Relaxed structures from a DFT study of atomic Rh adsorbed on Rh(100)

They can include metastable forms and reference structures, such as a clean host or a free molecule. Learned potentials proposed many of the starting structures, and made any amorphous part.

A slab (Rh81), relaxed in rev-vdW-DF2 with the first 48 atoms held:
81
Lattice="10.7803 0 0 0 10.7803 0 0 0 22.5" pbc="T T F"
Rh 0 0 6
Rh 2.695 0 6
Rh 5.39 0 6
Rh 8.085 0 6
Rh 0 2.695 6
Rh 2.695 2.695 6
Rh 5.39 2.695 6
Rh 8.085 2.695 6
Rh 0 5.39 6
Rh 2.695 5.39 6
Rh 5.39 5.39 6
Rh 8.085 5.39 6
Rh 0 8.085 6
Rh 2.695 8.085 6
Rh 5.39 8.085 6
Rh 8.085 8.085 6
Rh 1.347 1.347 7.906
Rh 4.043 1.347 7.906
Rh 6.738 1.347 7.906
Rh 9.433 1.347 7.906
Rh 1.347 4.043 7.906
Rh 4.043 4.043 7.906
Rh 6.738 4.043 7.906
Rh 9.433 4.043 7.906
Rh 1.347 6.738 7.906
Rh 4.043 6.738 7.906
Rh 6.738 6.738 7.906
Rh 9.433 6.738 7.906
Rh 1.347 9.433 7.906
Rh 4.043 9.433 7.906
Rh 6.738 9.433 7.906
Rh 9.433 9.433 7.906
Rh 0 0 9.811
Rh 2.695 0 9.811
Rh 5.39 0 9.811
Rh 8.085 0 9.811
Rh 0 2.695 9.811
Rh 2.695 2.695 9.811
Rh 5.39 2.695 9.811
Rh 8.085 2.695 9.811
Rh 0 5.39 9.811
Rh 2.695 5.39 9.811
Rh 5.39 5.39 9.811
Rh 8.085 5.39 9.811
Rh 0 8.085 9.811
Rh 2.695 8.085 9.811
Rh 5.39 8.085 9.811
Rh 8.085 8.085 9.811
Rh 4.043 1.347 11.729
Rh 9.433 1.342 11.733
Rh 1.344 1.351 11.735
Rh 6.741 1.351 11.735
Rh 1.353 4.042 11.733
Rh 4.043 4.043 11.733
Rh 6.732 4.043 11.733
Rh 9.433 4.043 11.741
Rh 1.344 6.734 11.735
Rh 4.042 6.738 11.729
Rh 6.741 6.734 11.735
Rh 9.433 6.743 11.733
Rh 1.348 9.433 11.729
Rh 4.042 9.433 11.727
Rh 6.737 9.433 11.729
Rh 9.432 9.433 11.733
Rh 0.02 2.675 13.606
Rh 2.698 2.688 13.554
Rh 5.389 2.688 13.554
Rh 8.067 2.676 13.604
Rh 0.02 5.409 13.605
Rh 2.698 5.397 13.554
Rh 5.388 5.398 13.554
Rh 8.067 5.41 13.604
Rh 0.009 8.087 13.554
Rh 2.699 8.088 13.556
Rh 5.388 8.088 13.557
Rh 8.079 8.088 13.554
Rh 0.008 10.778 13.554
Rh 2.699 10.778 13.557
Rh 5.388 10.777 13.556
Rh 8.079 10.778 13.554
Rh 9.432 4.042 15.237
